DFT results

When Ti2FeCo3 (P-3m1) is calculated with r2SCAN, the reflectance at 450 nm is 52 %, the reflectance at 550 nm is 52 %, the reflectance at 633 nm is 54 % and the reflectance at 650 nm is 54 %.
We ran r2SCAN on Ca2GaSnN (P2_1/m, no. 11) and found that its density of states at the Fermi level with spin-orbit coupling is 0.09 per eV per atom.
We ran r2SCAN on Ca2Cu4Ga3Si (P-4m2, no. 115) and found that its first-neighbor distance r(Cu–Ga) is 2.43 Å, its first-neighbor distance r(Cu–Si) is 2.43 Å and its first-neighbor distance r(Ca–Cu) is 3.14 Å.
When SrMg4Rh2 (P4_2/mnm, no. 136) is calculated with r2SCAN, the optical absorption per unit volume of a small spherical particle in water between 400 and 700 nm is 21 μm²/μm³ and the optical absorption per unit volume of a small spherical particle in water between 700 and 1350 nm is 5.1 μm²/μm³.